First-principles data

| compound | space group | system | theory | remark | result |
|---|---|---|---|---|---|
| cubic perovskite CsPbBr<sub>3</sub> | - | - | PBEsol | doubtful | average ε<sub>∞</sub> 4.272; static refractive index n(0) averaged over directions 2.067 |
| ordered In<sub>0.5</sub>Ga<sub>0.5</sub>S | R3m | - | PBE+D3(BJ) | - | ΔE<sub>f</sub> -0.62 eV atom⁻¹ |
| Au<sub>4</sub>N<sub>3</sub>Cl<sub>3</sub> | C2 | uniaxially strained by +3% along [010] | PBEsol | - | longest Cl–neighbour distance in the first coordination sphere 2.497 Å |
| Na<sub>3</sub>In<sub>2</sub>CoO<sub>6</sub> | C2/m | - | r2SCAN | - | CBM effective mass 3.68 m_0 |
| ordered AlP<sub>0.2</sub>As<sub>0.8</sub> | R3m | - | PBEsol | - | atomic volume 22.4 A^3/atom |
| ordered In<sub>0.75</sub>Ga<sub>0.25</sub>N | Pm | - | revPBE | doubtful: it includes the strain energy of another functional's geometry | ΔE<sub>f</sub> 0.12 eV atom⁻¹ |
| InAlBi2 | Pmmm | +1.8% shear strain between [001] and [100] | PBE | - | ⟨d<sub>NN</sub>⟩ 3.086 Å; shortest bond length from In to its first coordination sphere 3.086 Å; longest In–neighbour distance in the first coordination sphere 3.389 Å |
| TiTaNbC<sub>3</sub> | I4mm | - | r2SCAN | - | density of electronic states g(E) within roughly 0.2 eV on either side of the Fermi level 0.324 states/eV per atom |
| ordered TiS<sub>0.5</sub>TeSe<sub>0.5</sub> | - | two-dimensional crystal, biaxially strained in plane by -0.5% | LDA | - | ⟨d<sub>NN</sub>⟩ 2.527 Å; distance between the outermost atomic planes 3.712 Å; shortest bond length from Ti to its first coordination sphere 2.381 Å; longest Ti–neighbour distance in the first coordination sphere 2.744 Å |
| YGe3 | Cmcm | -3% biaxial strain in the (001) plane | PBEsol | - | atomic volume 19.3 A^3/atom |
| GeSi<sub>2</sub>N<sub>4</sub> | Imma | under biaxial strain of +0.8% in the (001) plane | GFN1-xTB (tight binding) | - | E<sub>strain</sub> 1.591 meV per atom; mean in-plane stress σ<sub>∥</sub> (positive = tensile) 3.333 GPa |
| Ni2GeSi | Pmc21 | +0.75% shear strain between [001] and [010] | SevenNet-0 (machine-learned potential) | - | E<sub>strain</sub> 0.161 meV per atom; τ<sub>shear</sub> 0.532 GPa |
| ordered VW<sub>0.5</sub>Mo<sub>0.5</sub>S<sub>4</sub> | Pmm2 | - | PBE+D3(BJ) | - | ΔE<sub>f</sub> -0.98 eV atom⁻¹ |
| HfW | Pm-3m | - | PBE | doubtful: it includes the strain energy of another functional's geometry | ΔE<sub>f</sub> 0.22 eV atom⁻¹ |
| Mo4SeS | P-3m1 | - | optB88-vdW | - | atomic volume 16.9 A^3/atom |
| SnGe3 | P63mc | -0.5% biaxial strain in the (0001) plane | GFN1-xTB (tight binding) | - | frequency of the lowest Γ-point optical mode (negative values denote imaginary frequencies) 26.16 cm⁻¹ |
| FeMo | Pm-3m | - | MACE-MPA-0 (machine-learned potential) | - | longitudinal sound velocity v<sub>l</sub> (polycrystalline) 5.078 km/s; S-wave velocity of the polycrystalline material 1.937 km/s; Debye characteristic temperature from elastic data 275.2 K |
| Mo<sub>3</sub>Mn<sub>3</sub>Pt<sub>2</sub> | P-6m2 | - | MACE-MPA-0 (machine-learned potential) | - | atomic volume 14.8 A^3/atom |
| tetragonal LaOBiS<sub>2</sub> | - | uniaxially strained by +1.5% along [110] | PBE+rVV10L | - | reciprocal of the direction-averaged inverse hole effective mass 1.768 m_0 |
| TaTi2N3 | R32 | - | rSCAN | - | ΔE<sub>f</sub> -1.52 eV atom⁻¹ |
| ordered Ge<sub>0.5</sub>Si<sub>2.5</sub>N<sub>4</sub> | Pm | under biaxial strain of -0.5% in the (010) plane | PBEsol | - | atomic volume 10.7 A^3/atom |
| MgZn<sub>2</sub>O<sub>3</sub> | R3 | at 5 GPa | SevenNet-0 (machine-learned potential) | - | atomic volume 11.9 A^3/atom |
| BiCrMoO<sub>6</sub> | P4<sub>2</sub>nm | - | PBE+U | - | highest spin magnetic moment among all atomic sites 2.930 μB |
| ordered TiTa<sub>0.5</sub>Nb<sub>1.5</sub>N<sub>3</sub> | Cm | under biaxial strain of -1.2% in the (100) plane | PBE | - | cell parameter a 13.53 Å; unit cell dimension b 3.042 Å; unit-cell edge length c 6.117 Å; ρ 8.651 g/cm3; ⟨d<sub>NN</sub>⟩ 2.130 Å; shortest bond length from Ta to its first coordination sphere 2.123 Å |